DFT results

DFT (r2SCAN) gives AgRh2Zr3 (space group P4/mmm) an electronic DOS at the Fermi energy of 0.86 per eV per atom.
DFT (r2SCAN) predicts that Ag3Au2Sn (space group Fddd) has a Bader volume averaged over Ag sites of 16.8 Å³, a Bader volume averaged over Au sites of 20.4 Å³ and a Bader volume averaged over Sn sites of 18.6 Å³.
r2SCAN+U+rVV10 shifted to the HSE06 gap predicts that CoMoO6Te (space group P2_12_12) has an energy at which direct absorption first reaches 1 per micrometre of 3.73 eV, a computed excess of the optical onset over the energy gap of 0.25 eV, an energy at which direct absorption first reaches 10 per micrometre of 4.00 eV, a 589 nm absorption coefficient due to k-conserving transitions of 0.00 per μm and a limiting efficiency of a 0.5-micrometre-thick solar cell based on the direct absorption spectrum of 0.4 %.
r2SCAN+U predicts that CeCl6Cs2Li elpasolite has a normalized first moment of the occupied Cl 3p projected density of states about the VBM of -3.03 eV.
r2SCAN+rVV10 gives KAgSn2Br6 (space group P1) a computed min. direct gap (incl. SOC) of 2.66 eV.
r2SCAN+rVV10 gives C10H14Br2ClN (space group P-1) a hole effective mass along [100] of 1.5 m₀, a mh* (7° from b*) of 20 m₀ and an effective mass of holes at 9° to the c-axis of 48 m₀.
r2SCAN+rVV10 gives C16H28N10NiO10 (space group P-1) a number of electrons in occupied 2p states per N atom of 3.2, a normalized first moment of the occupied N 2p projected density of states about the VBM of -5.12 eV, a number of electrons in occupied 1s states per H atom of 0.5 and a normalized first moment of the occupied H 1s projected density of states about the VBM of -6.94 eV.
hybrid DFT (HSE06) predicts that GaLi3O4Rb2 (space group Ibam) has a computed Eg^dir of 5.45 eV and a computed E_gap with SO coupling of 5.32 eV.